DFT results

## AgNO3 [R-3c]
PBE results
lowest optical phonon at the zone centre (negative if imaginary): 34.48 cm⁻¹
mean electronic relative permittivity: 3.620
long-wavelength refractive index (mean over directions): 1.903
experiment: AgNO3 (Pbca): refractive index 1.744 (293 K)